{"formula": "cubic boron monoarsenide", "case": "(110)-oriented surface, 15.2 Å film", "xc": "r²SCAN", "E_vac − E_VBM [eV]": 5.28}
{"formula": "C3 Hf4 N5 Zr4", "sg": "No. 1", "case": "Va_Hf⁰ defect (site 4 of 4), 32-atom cell", "xc": "GGA-PBEsol", "density of electronic states g(E) within roughly 0.4 eV on either side of the Fermi level [states/eV per atom]": 0.217}
{"formula": "ordered Ba0.5Sr1.5AlNbO6", "sg": "No. 107", "xc": "GGA-PBEsol", "remark": "doubtful: the cell and its end members may not have kept one structure", "excess enthalpy over a mechanical mixture of P4/mmm Sr2AlNbO6 and P4/mmm Ba2AlNbO6 [meV atom⁻¹]": 1.918}
{"formula": "Al2 Pd1", "sg": "No. 225", "case": "(311)-oriented surface, 7.1 Å film", "xc": "r²SCAN", "surface energy [J/m²]": 1.67}
{"formula": "B2 RuAl", "sg": "Pm-3m", "case": "neutral Al-on-Ru antisite, 32-atom cell", "xc": "GGA-PBEsol", "density of electronic states g(E) within roughly 0.4 eV on either side of the Fermi level [states/eV per atom]": 0.635}
{"formula": "MoAlB MAB phase", "sg": "No. 63", "case": "(001)-oriented surface, 7.7 Å film", "xc": "r²SCAN", "vacuum work function [eV]": 4.40}
{"formula": "ordered PdGe0.5Si0.5", "sg": "No. 26", "case": "(010)-oriented surface, 18.5 Å film", "xc": "GGA-PBEsol", "surface energy [J/m²]": 1.77}
{"formula": "Ag1 As1 O3", "sg": "No. 15", "xc": "PBE+D3", "remark": "doubtful: it includes the strain energy of another functional's geometry", "formation energy per atom [eV per atom]": -0.84}
{"formula": "Mg5 O6 Zn1", "sg": "No. 12", "case": "(100)-oriented surface, 6.3 Å film", "xc": "RPBE", "EA [eV]": 1.33}
{"formula": "O1 S1 Sn1", "sg": "No. 198", "case": "Sc_Sn defect, 1 in 8", "xc": "PET-OMat-S (machine-learned potential)", "substitution energy [eV]": -3.98}
{"formula": "KTlTiF6", "sg": "P3m1", "xc": "HSEsol", "remark": "doubtful: it includes the strain energy of another functional's geometry", "excess enthalpy over a mechanical mixture of P-3m1 K2TiF6 and P-3m1 Tl2TiF6 [meV atom⁻¹]": 5.095}
{"formula": "ordered Sn0.5Si0.5Se2", "sg": "No. 14", "xc": "MACE-MPA-0 (machine-learned potential)", "V/N [Å^3/atom]": 24.6}
{"formula": "Co3 Ga1", "sg": "No. 194", "case": "(0001)-oriented surface, 6.1 Å film", "xc": "r²SCAN", "net magnetic moment μ [μ_B/atom]": 1.25}
{"formula": "tetragonal rutile vanadium(IV) oxide", "xc": "RPBE", "density of electronic states g(E) within roughly 0.2 eV on either side of the Fermi level [states/eV per atom]": 0.533, "spin polarization near the Fermi level [%]": 99.90, "maximum local spin moment [μB]": 1.067}
{"formula": "ordered Sn0.5Ge0.5", "sg": "No. 187", "case": "(0001)-oriented surface, 21.6 Å film, hydrogen-capped", "xc": "PET-OMAD-S (machine-learned potential)", "surface formation energy with respect to the bulk and H2 molecules [J/m²]": 0.437}
{"formula": "ordered GaTe0.5Se0.5", "sg": "No. 156", "case": "sheet, 3 layers", "xc": "PBE+D3(BJ)", "cleavage energy [J/m²]": 0.33}